compound, system, method, O–H bond length for the most positively charged H [Å], zero-point vibrational energy [kJ mol⁻¹], coordination number of Ta
[TaOF₂(OH)₃]²⁻(aq), "singlet state, octahedral geometry", B3LYP-D4/C-PCM with no outer waters, 0.968, 115.0, 6